Simulation summary

TaSe2 (R-3m) (+1.6% biaxial strain in the (0001) plane, other dimensions held) was studied in r2SCAN+D3(BJ), where its avg. NN distance r_NN equals 2.602 angstrom, its shortest bond length from Se to its first coordination sphere equals 2.602 angstrom and its distance from selenium to the furthest atom in its first coordination sphere equals 2.602 angstrom.
Cd7Se6Te (C2/m, monoclinic) was studied in HSE06, where its calculated band gap E_g equals 0.0 eV.